Computed values

tetragonal NbRhNi2 [P4/mmm] was studied in HSE06 hybrid DFT (remark: without LO-TO splitting), where its maximum zone-center phonon frequency (no LO-TO splitting) equals 249 1/cm.
tetragonal CeIrAl4Ga2 [P4/mmm] (at a pressure of 3 GPa) was studied in GGA-PBEsol, where its average volume per atom equals 17.6 Å^3/atom.